cubic Laves phase Pt2La
functional: optB88-vdW
D(E) averaged from about 0.2 eV below to about 0.2 eV above E_F: 0.385 states/eV per atom

ZrTi2TaN4 (space group #99)
functional: r2SCAN meta-GGA
D(E) averaged from about 0.2 eV below to about 0.2 eV above E_F: 0.395 states/eV per atom
polycrystalline shear modulus in the Voigt-Reuss-Hill approximation: 167.3 GPa
isotropic Young's modulus in the Voigt–Reuss–Hill (VRH) scheme: 420.6 GPa
elastic modulus C11: 502.1 GPa
elastic modulus C12: 247.9 GPa
elastic modulus C13: 132.5 GPa